Computed values

DFT (r2SCAN) predicts that Ti2Ni3Pt3 (space group Pmmm) has a minimum nickel–platinum bond distance d_min of 2.60 Å and a minimum titanium–nickel bond distance d_min of 2.60 Å. DFT (r2SCAN) predicts that Sc4Co3Ir (space group Pmmm, No. 47) has a minimum scandium–cobalt bond distance d_min of 2.71 Å and a minimum scandium–iridium bond distance d_min of 2.74 Å. DFT (r2SCAN) gives Pt3Ag5 (space group R-3m, No. 166) a first-neighbor distance r(Ag–Ag) of 2.83 Å, a minimum platinum–silver bond distance d_min of 2.83 Å and a first-neighbor distance r(Pt–Pt) of 2.83 Å. r²SCAN+rVV10 predicts that ZrPoS (space group P3m1, No. 156) has a minimum zirconium–sulfur bond distance d_min of 2.56 Å and a minimum zirconium–polonium bond distance d_min of 3.01 Å.